Simulation summary

[r2SCAN+SOC] TaPt2 (I4/mmm), (110) surface, 7.2 Å film (remark: doubtful: it includes the strain energy of another functional's geometry): E_surf = 1.92 J m⁻²
[TM] alumina (Al₂O₃) (Pbcn), Mo incorporated on the Al sublattice, 6.25% Mo: total spin moment per cell = 1 μB
[r2SCAN+rVV10] Hf2Ni2GaBi (I-42d): ΔEf = -0.55 eV per atom
[DFT-PBEsol] MgCuAgGeO₄ (I4̄): density of states N(E) averaged over approximately EF ± 0.4 eV = 0.698 states/eV per atom